Calculated properties

Task: estimate the HSE06 result for an O vacancy with 2 N in place of 2 O beside it near the interface of amorphous SiO2 on β-Ga2O3(-201) (site 1.0 Å deep in the β-Ga2O3 layer from interface 1) (remark: one site in one model).
Answer: total spin moment in charge state +1 1 Bohr magnetons and largest atomic Hirshfeld spin population, on N, charge state +1 0.77 Bohr magnetons

Task: estimate the HSE06 result for a C dangling bond (backed by three C) near the interface of SiO2 on diamond(111) (0.9 Å into the diamond from interface 1) (remark: one site in one model).
Answer: total spin moment in charge state +1 0.00 Bohr magnetons, C–C bond length, the shortest bond of the C atom, in charge state +1 1.458 Å and IAO charge of the C atom, charge state +1 0.27 e